LAK on r2SCAN geometries predicts that an In atom (bonded to 5 O; 3.99 Å from the defect) at an O vacancy with one H 2.5 Å away (charge -1; as H on metal; the missing O was bonded to 3 In; the metals nearest to the vacant site are In at 1.7 Å, In at 2.0 Å, In at 2.5 Å, In at 3.3 Å and In at 4.0 Å) in In2O3 with an amorphous structure (remark: such values missed their lab check, which had only other elements; a learned potential made the glass; it may ionize in a larger cell; metals trap two of the electrons, and in HSE06 such forms are almost never as stable as charge +1) has a ¹¹⁵In quadrupole coupling C_Q (eQV_zz/h) of 116 MHz. DFT-r2SCAN predicts that an In atom (bonded to 4 O; to 5 O without the defect; 2.57 Å from the defect) at an O vacancy holding two H (charge +2; as one H on metal and a hydroxyl; the missing O was bonded to 4 In; nearest metals In at 2.1 Å, In at 2.2 Å, In at 2.5 Å, In at 2.6 Å and Ga at 3.6 Å) in amorphous In-Ga oxide (In:Ga = 2:1) (remark: such values missed their lab check, which had only other elements; a learned potential made the glass; the sign means little, as η is near 1) has a ¹¹⁵In quadrupole coupling C_Q (eQV_zz/h) of -265 MHz and an EFG asymmetry parameter η of 0.90. HSE06 on r2SCAN geometries gives an In atom (bonded to 5 O; 3.19 Å from the defect) (the lower in coupling of 2 such) at interstitial H (charge +1; as a hydroxyl; nearest metals In at 2.5 Å, In at 2.6 Å, In at 2.7 Å, In at 2.8 Å and In at 3.2 Å) in a-In-Zn-O (cation ratio In:Zn = 5:1) (remark: such values missed their lab check, which had only other elements; a learned potential made the glass) a ¹¹⁵In quadrupole coupling C_Q (eQV_zz/h) of 199 MHz. r2SCAN with semicore states gives an In atom (bonded to 6 O at 2.10 to 2.33 Å) in a-In-Ga-O (cation ratio In:Ga = 1:2) (undefected host, quenched structure no. 4) (remark: such values missed their lab check, which had only other elements; a learned potential made the glass) a ¹¹⁵In quadrupole coupling C_Q (eQV_zz/h) of -164 MHz. LAK on r2SCAN geometries predicts that an In atom (bonded to 6 O at 2.03 to 2.27 Å) in amorphous phase of In-Ga-Zn-O with 10:1:1 cation stoichiometry (undefected host, quenched structure no. 7) (remark: such values missed their lab check, which had only other elements; a learned potential made the glass) has a ¹¹⁵In quadrupole coupling C_Q (eQV_zz/h) of -100 MHz. LAK on r2SCAN geometries gives an In atom (bonded to 5 O at 2.05 to 2.18 Å) in a-In-Ga-O (cation ratio In:Ga = 3:1) (undefected host, quenched structure no. 5) (remark: such values missed their lab check, which had only other elements; a learned potential made the glass; the sign means little, as η is near 1) a ¹¹⁵In quadrupole coupling C_Q (eQV_zz/h) of -113 MHz. LAK on r2SCAN geometries gives an In atom (bonded to 5 O and 1 H; to 5 O without the defect; 1.89 Å from the defect) at interstitial H (charge -1; as H on metal; nearest metals In at 1.9 Å, In at 1.9 Å, Zn at 2.3 Å, In at 2.7 Å and Ga at 3.3 Å) in amorphous phase of In-Ga-Zn-O with 3:2:1 cation stoichiometry (remark: such values missed their lab check, which had only other elements; a learned potential made the glass; usually not the lowest form at this charge) a ¹¹⁵In quadrupole coupling C_Q (eQV_zz/h) of -164 MHz. LAK on r2SCAN geometries predicts that an In atom (bonded to 5 O; to 6 O without the defect; 3.60 Å from the defect) at interstitial H (charge -1; as a hydroxyl; nearest metals In at 2.4 Å, In at 2.7 Å, In at 2.7 Å, In at 2.8 Å and Zn at 2.8 Å) in amorphous In-Zn oxide (In:Zn = 2:1) (remark: such values missed their lab check, which had only other elements; a learned potential made the glass; the structure isn't a minimum in HSE06; it may ionize in a larger cell; metals trap two of the electrons, and in HSE06 such forms are almost never as stable as charge +1) has a ¹¹⁵In quadrupole coupling C_Q (eQV_zz/h) of -287 MHz. HSE06 on r2SCAN geometries predicts that an In atom (bonded to 6 O; 3.77 Å from the defect) at an O vacancy (charge 0; the missing O was bonded to 4 In; nearest metals In at 1.8 Å, In at 2.1 Å, In at 2.4 Å, In at 2.6 Å and In at 3.8 Å) in amorphous phase of In-Ga-Zn-O with 3:1:1 cation stoichiometry (remark: such values missed their lab check, which had only other elements; a learned potential made the glass; the sign means little, as η is near 1) has a ¹¹⁵In quadrupole coupling C_Q (eQV_zz/h) of -164 MHz. DFT-r2SCAN predicts that an In atom (bonded to 4 O and 1 H; to 6 O without the defect; 1.99 Å from the defect) at an O vacancy holding two H (charge 0; as two H on metals; the missing O was bonded to 2 In and 1 Ga; nearest metals Ga at 1.8 Å, In at 2.1 Å, In at 2.5 Å, Ga at 3.0 Å and Zn at 3.0 Å) in amorphous phase of In-Ga-Zn-O with 2:3:1 cation stoichiometry (remark: such values missed their lab check, which had only other elements; a learned potential made the glass) has a ¹¹⁵In quadrupole coupling C_Q (eQV_zz/h) of -127 MHz and an EFG asymmetry parameter η of 0.73.